Simulation summary

Crystal; Symmetry; Case; Theory; Remark; Defect formation enthalpy ΔHf [eV]
Ta2Mo3CrC6; P3m1; neutral Mo vacancy (site 2 of 3), 48-atom cell, from the pure elements; hybrid DFT (HSE06); doubtful: it includes the strain energy of another functional's geometry; 6.6